Crystal	Space group	Functional	Bulk modulus [GPa]	measured
tetragonal ZnSe (zinc selenide)	#136	r2SCAN	58	ZnSe (zincblende, F-43m): bulk modulus 62 GPa (ultrasonic)